Relaxed structures from a DFT study of these cases:
- a Ga dangling bond (backed by three N) with added SH near the interface of Al2SiO5 on GaN(0001)
- a Ga dangling bond (backed by three N) near the interface of Al2SiO5 on GaN(0001)

They can include metastable forms and reference structures, such as a clean host or a free molecule. Learned potentials proposed many of the starting structures, and made any amorphous part.

A periodic cell (Al30Ga75H4N75O76SSi15, charge +3, net moment 1 μB), relaxed in r2SCAN:
276
Lattice="11.4785 0 0 -0.4415 11.47 0 0.5053 -0.5656 23.5528" pbc="T T T"
N 3.598 0.912 0.037
N 10.299 7.826 0.037
N 7.257 8.599 0.022
N 1.009 10.121 0.044
N 0.481 1.653 0.065
N 2.712 3.942 0.083
N 8.084 5.539 0.062
N 9.397 10.864 0.067
N 4.966 6.266 0.329
Ga 8.478 0.715 0.505
Ga 5.396 1.466 0.504
Ga 10.704 3.003 0.645
Ga 7.578 3.724 0.569
Ga 1.426 5.274 0.625
Ga 9.901 5.983 0.598
Ga 3.586 7.569 0.599
Ga 5.879 9.832 0.582
Ga 2.819 10.563 0.619
Ga 2.249 2.174 0.702
Ga 4.487 4.429 0.657
Ga 6.777 6.839 0.653
Ga 0.589 8.319 0.659
Ga 8.965 9.075 0.713
Ga -0.319 11.371 0.723
N 8.478 0.691 2.477
N 5.404 1.445 2.479
N 7.6 3.747 2.523
N 5.859 9.884 2.533
N 2.298 2.196 2.621
N 10.699 2.988 2.587
N 4.508 4.488 2.601
N 1.434 5.297 2.576
N 9.834 6.041 2.555
N 6.739 6.818 2.598
N 3.614 7.572 2.568
N 0.566 8.333 2.586
N 8.957 9.103 2.626
N 2.763 10.623 2.567
N -0.337 11.381 2.635
Ga 6.725 0.195 3.17
Ga 3.649 0.933 3.203
Ga 0.531 1.706 3.248
Ga 8.921 2.474 3.167
Ga 5.845 3.22 3.182
Ga 2.737 3.997 3.219
Ga 11.148 4.773 3.213
Ga 8.063 5.527 3.189
Ga 4.954 6.293 3.186
Ga 1.875 7.061 3.247
Ga 10.279 7.818 3.227
Ga 7.171 8.607 3.213
Ga 4.088 9.356 3.193
Ga 1.006 10.116 3.239
Ga 9.358 10.903 3.219
N 6.719 0.204 5.128
N 8.927 2.487 5.121
N 5.834 3.243 5.133
N 8.051 5.544 5.142
N 4.946 6.308 5.14
N 3.63 0.95 5.158
N 0.538 1.719 5.192
N 2.735 4.008 5.17
N 11.144 4.783 5.159
N 1.864 7.08 5.189
N 10.269 7.849 5.175
N 7.159 8.614 5.159
N 4.072 9.369 5.15
N 0.987 10.134 5.185
N 9.364 10.914 5.164
Ga 11.577 -0.065 5.81
Ga 8.481 0.719 5.774
Ga 5.389 1.469 5.778
Ga 2.309 2.225 5.811
Ga 10.688 3.002 5.778
Ga 7.6 3.755 5.755
Ga 4.508 4.524 5.765
Ga 1.426 5.293 5.803
Ga 9.82 6.059 5.772
Ga 6.71 6.819 5.755
Ga 3.638 7.585 5.791
Ga 0.552 8.361 5.83
Ga 8.93 9.124 5.779
Ga 5.83 9.892 5.773
Ga 2.75 10.641 5.81
N 8.483 0.74 7.727
N 5.371 1.485 7.731
N 10.691 3.021 7.733
N 7.591 3.767 7.709
N 4.494 4.534 7.723
N 9.824 6.078 7.722
N 6.697 6.829 7.713
N 3.631 7.591 7.747
N 8.924 9.141 7.739
N 5.816 9.906 7.73
N 11.57 -0.052 7.774
N 2.301 2.233 7.785
N 1.425 5.314 7.758
N 0.553 8.386 7.799
N 2.734 10.646 7.778
Ga 6.713 0.229 8.323
Ga 5.819 3.273 8.338
Ga 8.046 5.561 8.281
Ga 10.251 7.864 8.35
Ga 7.144 8.62 8.309
Ga 3.628 0.947 8.404
Ga 0.513 1.74 8.379
Ga 8.931 2.525 8.357
Ga 2.74 4.035 8.377
Ga 11.14 4.799 8.357
Ga 4.936 6.302 8.361
Ga 1.876 7.092 8.393
Ga 4.059 9.367 8.384
Ga 9.35 10.934 8.364
Ga 0.976 10.178 8.456
N 8.059 5.581 10.213
N 6.71 0.255 10.264
N 0.486 1.755 10.345
N 8.939 2.57 10.329
N 5.809 3.287 10.295
N 11.144 4.825 10.318
N 4.927 6.28 10.345
N 10.247 7.884 10.319
N 7.129 8.621 10.266
N 4.058 9.342 10.348
N 9.309 10.964 10.338
N 3.623 0.933 10.397
N 2.717 4.045 10.354
N 1.878 7.108 10.371
N 0.955 10.22 10.478
Ga 7.578 3.844 10.849
Ga 6.728 6.819 10.804
Ga 8.878 9.152 10.848
Ga 5.829 9.928 10.846
Ga 8.438 0.796 10.902
Ga 5.394 1.492 10.898
Ga 2.269 2.24 10.865
Ga 9.795 6.094 10.853
Ga 0.532 8.392 10.931
Ga 11.479 0.005 11.035
Ga 10.694 3.069 10.982
Ga 4.482 4.502 10.994
Ga 1.404 5.332 10.962
Ga 3.646 7.57 10.986
Ga 2.785 10.606 11.108
O 6.775 6.513 12.62
O 5.897 10.2 12.615
O 2.217 2.108 12.731
O 7.465 3.905 12.721
O 9.702 5.798 12.698
O 8.326 1.168 12.776
O 5.451 1.774 12.778
O 0.637 8.207 12.75
O 11.071 0.519 12.873
O 11.107 3.269 12.895
O 4.124 4.104 12.879
O 1.187 5.518 12.884
O 3.783 7.084 12.945
O 3.157 10.198 12.888
S 9.207 9.069 13.083
Al 7.077 2.295 13.376
Al 0.615 1.882 13.519
Al 3.844 2.119 13.544
Al 11.045 4.948 13.516
Al 8.07 5.466 13.535
Al 5.45 7.006 13.676
Al 9.523 0.369 13.827
Al 2.344 6.472 13.83
O 8.168 10.212 13.822
Si 6.452 9.93 14.055
Si 0.644 8.7 14.246
Si 4.313 4.561 14.438
Si 2.781 10.686 14.366
O 6.067 8.418 14.499
O 1.188 10.191 14.491
O 3.427 0.775 14.553
O 5.519 5.557 14.683
O 8.082 6.882 14.749
H 7.317 7.512 14.701
O 9.021 4.5 14.753
O 1.685 7.619 15.012
O 7.195 2.319 15.053
O 4.151 3.078 15.102
O 2.991 5.323 15.086
O 10.876 8.116 15.141
O 0.781 1.721 15.192
O 6.113 10.985 15.185
O 11.28 5.46 15.306
O 9.714 0.733 15.468
Al 9.235 7.818 15.664
O 3.515 10.202 15.819
Si 9.855 4.896 16.029
Al 0.433 6.971 16.286
O 8.59 9.236 16.34
Si 6.729 2.373 16.542
Al 1.035 0.786 16.564
Al 5.174 11.051 16.632
Al 3.644 2.341 16.748
O 5.349 1.459 16.791
O 9.456 6.33 16.817
O 0.73 10.534 16.949
O 1.807 3.477 16.996
O 10.198 3.653 16.98
Al 2.811 4.996 16.961
Al 9.464 1.126 17.074
O 6.647 3.854 17.125
O 2.689 0.933 17.254
O 1.565 6.194 17.386
Al 2.655 10.607 17.386
O 3.943 6.604 17.519
O 7.794 1.569 17.552
O 6.779 6.812 17.615
O 11.284 8.031 17.602
Al 0.27 3.259 17.746
O 4.056 3.85 17.681
Si 8.149 9.655 17.817
O 6.56 10.113 17.782
O 11.263 1.382 17.863
Si 0.429 9.393 18.096
O 9.409 -0.36 18.22
O 4.227 10.792 18.182
Al 8.41 6.693 18.313
Si 5.352 6.941 18.305
O 2.082 9.063 18.252
Al 2.521 7.33 18.432
Al 5.604 4.052 18.486
O 8.488 8.412 18.795
O 4.961 8.277 19.124
O 8.878 5.259 19.24
Al 5.427 10.024 19.202
Al 10.758 0.145 19.304
O 11.416 4.042 19.288
O 5.426 5.612 19.344
O 11.246 10.19 19.293
Al 7.541 1.781 19.437
O 9.206 2.506 19.428
O 6.22 2.909 19.638
Si 9.812 4.036 19.664
O 7.125 0.131 20.02
O 2.251 6.886 20.023
O 10.687 0.898 20.938
O 5.389 9.96 21.041
Al 5.669 5.951 21.067
O 1.786 -0.389 21.307
O 7.67 2.122 21.349
O 1.447 2.531 21.292
O 10.107 3.821 21.306
O 2.398 4.682 21.303
O 9.434 7.258 21.263
O 6.411 7.495 21.269
O 8.073 9.829 21.311
O 4.612 2.455 21.411
O 0.392 6.028 21.442
O 0.277 8.622 21.428
O 2.951 8.995 21.376
Al 0.5 4.2 21.495
Si 2.449 6.308 21.509
Si 6.782 10.767 21.471
Al 9.445 2.15 21.586
Si 6.185 2.934 21.583
O 6.399 4.545 21.649
O 4.135 6.627 21.598
Al 4.612 8.44 21.641
Al 7.989 8.119 21.689
Al 0.858 0.967 21.77
Al 3.081 3.144 21.791
Si 10.923 7.291 21.837
Si 1.547 9.575 21.827
H 4.051 0.358 22.569
H 8.574 4.998 22.596
H 9.91 10.231 22.6
N 7.195 -0.359 23.234
N 6.312 2.677 23.446
N 2.334 6.51 23.374
N 9.47 1.927 23.455
N 11.713 4.157 23.473
N 4.65 8.737 23.532

A periodic cell (Al30Ga75H4N75O76SSi15, charge +4), relaxed in r2SCAN:
276
Lattice="11.4785 0 0 -0.4415 11.47 0 0.5053 -0.5656 23.5528" pbc="T T T"
N 3.57 0.919 0.045
N 7.234 8.613 0.021
N 4.118 9.309 -0.002
N 0.456 1.669 0.082
N 2.686 3.957 0.093
N 8.06 5.554 0.07
N 10.281 7.846 0.054
N 0.978 10.136 0.054
N 9.369 10.877 0.073
N 4.947 6.269 0.33
Ga 8.452 0.736 0.487
Ga 5.366 1.48 0.5
Ga 7.555 3.731 0.556
Ga 4.469 4.44 0.638
Ga 1.413 5.297 0.645
Ga 9.871 6.01 0.62
Ga 6.746 6.854 0.639
Ga 3.571 7.568 0.596
Ga 5.858 9.845 0.58
Ga 2.787 10.569 0.626
Ga 2.225 2.184 0.704
Ga 10.675 3.013 0.655
Ga 0.572 8.332 0.675
Ga 8.937 9.089 0.719
Ga -0.349 11.382 0.73
N 8.452 0.683 2.476
N 5.374 1.437 2.482
N 7.577 3.739 2.522
N 5.832 9.872 2.54
N 2.269 2.184 2.626
N 10.67 2.98 2.602
N 4.485 4.483 2.603
N 1.406 5.29 2.599
N 9.806 6.038 2.575
N 6.711 6.81 2.607
N 3.593 7.558 2.586
N 0.537 8.323 2.607
N 8.928 9.092 2.64
N 2.731 10.608 2.579
N -0.369 11.367 2.648
Ga 6.7 0.184 3.168
Ga 3.62 0.919 3.204
Ga 8.893 2.459 3.172
Ga 5.826 3.204 3.176
Ga 2.709 3.981 3.217
Ga 11.117 4.763 3.228
Ga 8.041 5.51 3.196
Ga 4.931 6.28 3.195
Ga 7.146 8.603 3.227
Ga 4.064 9.349 3.198
Ga 9.327 10.891 3.232
Ga 0.502 1.689 3.254
Ga 1.843 7.053 3.265
Ga 10.25 7.811 3.252
Ga 0.973 10.103 3.259
N 6.686 0.166 5.128
N 8.892 2.45 5.131
N 5.804 3.216 5.131
N 4.923 6.278 5.144
N 3.595 0.912 5.16
N 0.504 1.673 5.2
N 2.711 3.974 5.168
N 11.108 4.754 5.179
N 8.029 5.517 5.157
N 1.835 7.054 5.213
N 10.235 7.817 5.208
N 7.13 8.582 5.181
N 4.04 9.334 5.157
N 0.946 10.095 5.21
N 9.327 10.871 5.186
Ga 11.535 -0.108 5.841
Ga 8.443 0.677 5.786
Ga 5.353 1.433 5.766
Ga 2.273 2.187 5.81
Ga 10.658 2.96 5.777
Ga 7.57 3.726 5.762
Ga 4.477 4.498 5.773
Ga 1.4 5.254 5.803
Ga 9.793 6.032 5.815
Ga 6.682 6.784 5.776
Ga 3.617 7.55 5.809
Ga 8.898 9.085 5.824
Ga 5.793 9.857 5.793
Ga 2.713 10.601 5.819
Ga 0.513 8.325 5.872
N 8.436 0.674 7.74
N 5.331 1.433 7.712
N 10.667 2.949 7.726
N 7.563 3.723 7.722
N 4.465 4.501 7.724
N 1.406 5.247 7.747
N 6.676 6.771 7.724
N 11.512 -0.131 7.817
N 2.26 2.177 7.777
N 9.804 6.036 7.79
N 3.62 7.529 7.757
N 8.881 9.074 7.806
N 5.769 9.849 7.752
N 2.69 10.583 7.783
N 0.508 8.319 7.859
Ga 6.66 0.178 8.333
Ga 8.909 2.459 8.331
Ga 5.771 3.22 8.314
Ga 11.134 4.719 8.35
Ga 8.012 5.518 8.32
Ga 3.588 0.891 8.384
Ga 0.483 1.662 8.392
Ga 2.721 3.972 8.381
Ga 4.932 6.255 8.418
Ga 1.867 7.015 8.395
Ga 10.207 7.827 8.448
Ga 7.091 8.55 8.354
Ga 4.004 9.3 8.41
Ga 9.284 10.866 8.426
Ga 0.945 10.115 8.494
N 6.627 0.202 10.283
N 8.927 2.514 10.296
N 5.748 3.222 10.257
N 11.188 4.651 10.3
N 8.036 5.508 10.27
N 1.946 6.968 10.324
N 6.943 8.531 10.274
N 3.579 0.872 10.35
N 0.467 1.609 10.359
N 2.722 3.952 10.351
N 4.979 6.21 10.396
N 3.93 9.255 10.385
N 9.183 10.945 10.403
N 10.418 7.627 10.505
N 0.935 10.13 10.529
Ga 7.515 3.723 10.745
Ga 8.355 0.813 10.921
Ga 5.313 1.456 10.891
Ga 2.245 2.159 10.859
Ga 9.817 5.825 10.863
Ga 5.625 9.888 10.851
Ga 10.697 2.925 10.978
Ga 4.467 4.468 11.019
Ga 1.431 5.237 10.955
Ga 6.731 6.745 10.983
Ga 0.748 8.275 10.992
Ga 11.411 -0.14 11.075
Ga 3.665 7.445 11.126
Ga 8.231 9.5 11.235
Ga 2.76 10.599 11.153
S 9.833 8.31 12.053
O 6.612 10.002 12.42
O 7.443 3.58 12.607
O 2.268 2.054 12.726
O 9.741 5.389 12.715
O 8.331 1.013 12.817
O 5.399 1.706 12.764
O 7.109 6.383 12.822
O 1.193 8.156 12.809
O 11.108 0.359 12.912
O 11.132 3.083 12.889
O 4.216 4.141 12.891
O 1.189 5.445 12.852
O 3.655 6.988 12.895
O 3.593 10.539 12.851
Al 8.12 4.981 13.336
Al 7.015 2.047 13.421
Al 0.679 1.728 13.504
Al 11.205 4.746 13.495
Al 3.873 2.28 13.575
Al 2.196 6.649 13.77
Al 9.576 0.31 13.906
H 8.98 7.032 14.114
Si 6.652 10.012 14.058
O 8.343 10.14 14.061
Si 0.77 8.859 14.219
Si 4.332 4.798 14.413
Al 6.578 7.006 14.428
O 1.559 10.243 14.354
Si 3.074 10.855 14.353
O 10.73 9.065 14.549
O 6.088 8.625 14.612
O 3.547 0.953 14.679
O 5.62 5.62 14.835
O 8.407 7.42 14.794
O 6.511 -0.292 14.977
O 7.216 2.409 15.047
O 8.508 4.745 14.996
O 4.17 3.278 15.098
O 2.972 5.489 15.051
O 1.241 7.536 15.116
Al 9.157 9.001 15.134
O 0.816 1.687 15.168
O 11.102 5.277 15.223
O 9.708 0.846 15.501
O 3.693 10.302 15.815
Si 9.685 4.837 16.034
Si 6.73 2.459 16.533
Al 0.136 6.771 16.454
Al 5.708 -0.37 16.589
Al 1.103 0.881 16.602
Al 3.723 2.34 16.638
O 8.889 9.603 16.638
O 5.388 1.503 16.752
O 10.041 3.422 16.807
O 0.822 10.609 16.809
O 1.682 3.556 16.884
Al 2.747 5.009 16.893
Al 9.513 1.494 17.045
O 9.724 6.162 16.999
O 6.591 3.919 17.139
O 2.74 1.009 17.288
Al 2.715 10.667 17.348
O 1.49 6.184 17.418
O 11.188 8.191 17.374
O 7.789 1.67 17.544
O 3.924 6.64 17.495
O 6.793 6.876 17.454
Al 11.67 3.322 17.679
O 3.972 3.845 17.678
O 6.582 10.229 17.75
O 11.308 1.459 17.878
Si 0.434 9.474 17.927
Si 8.187 9.855 18.012
O 2.067 9.08 18.149
Al 8.441 6.792 18.217
Si 5.376 6.989 18.21
O 4.255 10.858 18.169
Al 2.489 7.346 18.379
O 9.301 -0.138 18.489
Al 5.524 4.068 18.483
O 8.382 8.48 18.869
O 11.264 4.216 19.107
O 5.038 8.322 19.053
O 11.281 10.273 19.145
Al 5.426 10.08 19.186
Al 10.8 0.234 19.3
O 8.739 5.362 19.29
O 5.47 5.672 19.278
Al 7.534 1.799 19.416
O 9.167 2.613 19.45
O 6.194 2.939 19.649
Si 9.735 4.168 19.662
O 7.028 0.172 20.041
O 2.239 6.931 19.995
O 10.7 0.965 20.941
Al 5.645 5.993 21.012
O 5.346 9.97 21.044
O 1.761 -0.358 21.318
O 7.656 2.155 21.349
O 1.41 2.585 21.32
O 10.136 3.896 21.286
O 2.369 4.719 21.319
O 9.418 7.28 21.288
O 6.37 7.529 21.298
O 8.03 9.87 21.324
O 4.577 2.466 21.415
O 0.227 8.678 21.429
O 2.914 8.994 21.402
Al 9.443 2.211 21.543
Si 6.153 2.948 21.539
O 0.408 6.085 21.465
Si 2.412 6.35 21.488
Si 6.727 10.793 21.476
Al 0.487 4.25 21.585
O 6.323 4.571 21.646
O 4.105 6.649 21.573
Al 7.963 8.15 21.659
Al 4.589 8.457 21.652
Al 0.841 1.006 21.783
Al 3.058 3.178 21.791
Si 1.514 9.604 21.832
Si 10.903 7.334 21.854
H 4.02 0.362 22.576
H 8.562 5.027 22.603
H 9.889 10.239 22.607
N 7.16 -0.344 23.247
N 9.453 1.953 23.434
N 6.289 2.692 23.44
N 2.321 6.527 23.391
N 11.689 4.184 23.517

A periodic cell (Al30Ga75H4N75O76SSi15), relaxed in r2SCAN:
276
Lattice="11.4785 0 0 -0.4415 11.47 0 0.5053 -0.5656 23.5528" pbc="T T T"
N 3.587 0.933 0.024
N 1.006 10.141 0.044
N 0.465 1.679 0.056
N 2.699 3.968 0.07
N 8.077 5.567 0.064
N 10.293 7.859 0.054
N 9.386 10.892 0.059
Ga 8.456 0.736 0.479
Ga 5.382 1.508 0.487
Ga 7.565 3.756 0.542
Ga 3.641 7.537 0.518
Ga 5.874 9.82 0.503
Ga 10.686 3.019 0.639
Ga 4.511 4.529 0.566
Ga 1.417 5.3 0.61
Ga 9.879 6.016 0.589
Ga 6.71 6.876 0.56
Ga 2.833 10.561 0.584
Ga 2.244 2.2 0.678
Ga 0.593 8.336 0.651
Ga 8.906 9.088 0.655
Ga -0.329 11.387 0.702
N 8.472 0.698 2.466
N 5.397 1.456 2.47
N 7.596 3.747 2.507
N 4.514 4.503 2.541
N 6.726 6.821 2.544
N 3.622 7.564 2.519
N 5.853 9.885 2.497
N 2.768 10.625 2.547
N 2.298 2.198 2.607
N 10.691 2.987 2.585
N 1.432 5.295 2.567
N 9.832 6.042 2.553
N 0.57 8.336 2.584
N 8.948 9.107 2.598
N -0.341 11.386 2.623
Ga 6.715 0.188 3.141
Ga 8.044 5.537 3.149
Ga 4.957 6.296 3.145
Ga 3.65 0.931 3.187
Ga 0.532 1.709 3.233
Ga 8.911 2.476 3.158
Ga 5.834 3.234 3.156
Ga 2.755 4.003 3.184
Ga 11.149 4.773 3.199
Ga 1.895 7.061 3.215
Ga 10.272 7.826 3.198
Ga 7.16 8.6 3.169
Ga 4.092 9.342 3.152
Ga 1.014 10.122 3.212
Ga 9.35 10.899 3.193
N 6.72 0.185 5.112
N 8.928 2.47 5.121
N 5.837 3.229 5.123
N 11.154 4.757 5.148
N 8.047 5.522 5.113
N 4.951 6.289 5.115
N 7.158 8.594 5.135
N 4.078 9.348 5.128
N 3.639 0.933 5.154
N 0.546 1.704 5.183
N 2.75 3.991 5.15
N 1.884 7.057 5.165
N 10.274 7.829 5.157
N 1.002 10.126 5.161
N 9.368 10.898 5.151
Ga 9.816 6.027 5.738
Ga 6.713 6.795 5.738
Ga 11.587 -0.086 5.791
Ga 8.478 0.697 5.766
Ga 5.399 1.453 5.777
Ga 2.318 2.211 5.803
Ga 10.692 2.979 5.777
Ga 7.602 3.74 5.756
Ga 4.516 4.513 5.764
Ga 1.439 5.273 5.788
Ga 3.655 7.566 5.787
Ga 0.573 8.344 5.783
Ga 8.926 9.103 5.756
Ga 5.832 9.87 5.762
Ga 2.767 10.616 5.805
N 8.484 0.697 7.724
N 5.391 1.45 7.739
N 10.699 2.972 7.738
N 7.603 3.73 7.72
N 4.508 4.507 7.727
N 1.441 5.276 7.746
N 9.825 6.011 7.681
N 6.705 6.779 7.695
N 3.658 7.559 7.748
N 0.594 8.359 7.736
N 8.931 9.097 7.723
N 5.826 9.87 7.723
N 11.591 -0.092 7.757
N 2.314 2.202 7.782
N 2.761 10.607 7.779
Ga 8.052 5.529 8.308
Ga 10.299 7.796 8.251
Ga 7.135 8.563 8.303
Ga 9.368 10.9 8.337
Ga 6.721 0.178 8.359
Ga 3.643 0.912 8.407
Ga 0.53 1.693 8.387
Ga 8.937 2.473 8.373
Ga 5.826 3.242 8.359
Ga 2.758 4.003 8.392
Ga 11.154 4.758 8.354
Ga 4.955 6.273 8.407
Ga 1.896 7.063 8.386
Ga 4.084 9.325 8.429
Ga 0.999 10.134 8.446
N 8.066 5.532 10.245
N 10.333 7.779 10.161
N 7.134 8.544 10.245
N 6.718 0.189 10.314
N 5.815 3.248 10.315
N 11.167 4.761 10.31
N 1.893 7.071 10.339
N 9.341 10.904 10.312
N 3.637 0.892 10.389
N 0.505 1.682 10.357
N 8.951 2.475 10.351
N 2.745 4 10.37
N 4.95 6.247 10.379
N 4.099 9.292 10.398
N 0.987 10.165 10.471
Ga 8.952 9.053 10.646
Ga 5.399 1.454 10.921
Ga 2.286 2.195 10.886
Ga 7.599 3.774 10.868
Ga 9.816 6.053 10.867
Ga 6.732 6.76 10.935
Ga 0.549 8.329 10.918
Ga 5.87 9.854 10.949
Ga 8.461 0.695 10.967
Ga 10.71 3.006 10.976
Ga 1.436 5.305 10.955
Ga 11.498 -0.076 11.056
Ga 4.504 4.489 11.062
Ga 3.644 7.515 11.115
Ga 2.818 10.563 11.126
O 2.228 2.026 12.743
O 7.537 3.734 12.723
O 9.757 5.523 12.681
O 6.818 6.348 12.741
O 0.426 8.245 12.742
S 9.126 8.438 12.725
H 7.805 8.665 12.738
O 6.32 10.012 12.695
O 5.445 1.702 12.802
O 11.067 0.317 12.934
O 8.33 0.943 12.869
O 11.136 3.118 12.879
O 4.178 4.083 12.934
O 1.215 5.445 12.863
O 3.541 7.082 12.89
O 3.287 10.265 12.904
Al 7.096 2.152 13.418
Al 0.611 1.729 13.531
Al 11.162 4.8 13.467
Al 8.171 5.316 13.542
Al 3.847 2.092 13.608
Al 2.293 6.461 13.883
Al 9.493 0.109 13.97
Si 0.526 8.67 14.267
Si 6.475 9.947 14.279
Al 6.341 6.925 14.393
O 1.234 10.113 14.444
Si 2.804 10.656 14.39
Si 4.336 4.585 14.49
O 3.398 0.751 14.609
O 8.149 10.064 14.613
O 8.076 6.852 14.796
O 5.939 8.529 14.817
O 8.803 4.36 14.893
O 5.599 5.435 14.892
O 1.407 7.5 15.025
O 6.296 -0.328 15.12
O 7.118 2.301 15.091
O 4.101 3.082 15.143
O 3.019 5.36 15.135
O 0.825 1.728 15.204
O 11.212 5.293 15.205
O 10.663 8.345 15.175
Al 8.859 8.412 15.178
O 9.8 0.834 15.476
O 3.47 10.181 15.872
Si 9.818 4.812 15.991
Al 11.493 6.934 16.397
Al 1.007 0.801 16.592
Si 6.678 2.387 16.587
Al 5.104 11.067 16.666
Al 3.606 2.392 16.818
O 5.311 1.486 16.886
Al 9.545 1.686 16.898
O 10.18 3.447 16.868
O 9.725 6.15 16.918
O 8.564 8.592 16.906
O 0.679 10.546 16.914
Al 2.777 5.068 17.005
O 1.802 3.5 17.051
O 6.635 3.855 17.196
O 2.649 0.956 17.305
O 1.412 6.202 17.336
Al 2.613 10.623 17.407
O 7.844 1.591 17.509
O 4.046 3.901 17.727
O 3.826 6.608 17.696
O 6.628 6.779 17.69
O 11.207 8.088 17.747
Al 0.273 3.283 17.795
O 6.495 10.08 17.769
O 11.233 1.416 17.886
Al 8.379 6.842 18.117
Si 0.393 9.457 18.117
Si 8.048 9.576 18.092
O 4.171 10.818 18.22
O 2.034 9.099 18.256
Al 2.316 7.331 18.419
O 8.896 10.951 18.384
Si 5.261 6.908 18.521
Al 5.601 4.108 18.574
O 11.315 4.151 19.231
O 8.809 5.379 19.191
O 8.13 8.374 19.248
Al 5.381 10.073 19.236
Al 10.676 0.162 19.275
O 4.914 8.315 19.267
O 11.322 10.322 19.322
Al 7.552 1.742 19.377
O 9.151 2.613 19.404
O 5.357 5.591 19.539
O 6.209 2.831 19.615
Si 9.717 4.165 19.662
O 7.031 0.108 19.942
O 2.065 6.957 20.03
O 10.66 0.952 20.907
O 5.368 10.017 21.084
O 1.785 -0.341 21.343
O 7.674 1.98 21.321
O 1.411 2.571 21.279
O 10.069 3.874 21.294
O 2.333 4.72 21.281
O 9.44 7.282 21.269
O 6.34 7.505 21.308
Al 7.962 8.192 21.287
O 2.939 9.057 21.349
O 8.08 9.964 21.335
O 4.612 2.61 21.392
O 0.254 8.668 21.447
Si 6.24 2.943 21.498
Al 0.456 4.24 21.526
O 6.7 4.486 21.474
Al 5.665 5.885 21.494
O 0.338 6.045 21.484
Si 2.399 6.35 21.481
O 4.038 6.679 21.496
Al 4.612 8.428 21.522
Si 6.752 10.847 21.471
Al 9.432 2.185 21.558
Al 0.823 1.001 21.752
Al 3.051 3.204 21.776
Si 1.541 9.61 21.823
Si 10.903 7.33 21.856
H 4.036 0.366 22.556
H 8.557 5.012 22.596
H 9.881 10.256 22.593
N 7.171 -0.316 23.243
N 9.461 1.954 23.436
N 6.316 2.703 23.4
N 2.319 6.523 23.367
N 11.692 4.174 23.485
N 5.48 5.723 23.511
N 7.748 8.059 23.478
N 4.632 8.741 23.484
